{"compound": "CaZn2P2", "space_group": "P-3m1", "method": "r²SCAN", "electron effective mass m* [m_e]": 0.33}
{"compound": "CaGaO", "space_group": "P4/nmm", "system": "at the lattice parameters of CaGaN", "method": "r²SCAN", "(ρλ)_c [10⁻¹⁶ Ω m²]": 35.30}
{"compound": "osmium disulfide", "space_group": "P42/mnm", "method": "GGA-PBEsol", "DOS within ~0.2 eV of E_F [states/eV per atom]": 0.273}
{"compound": "InW3", "space_group": "Fm-3m", "method": "DFT-LDA", "DOS within ~0.4 eV of E_F [states/eV per atom]": 0.833}